First-principles data

According to r²SCAN+rVV10, C5H10Ag2N4S2 in P2/c has a calculated energy band gap of 3.50 eV.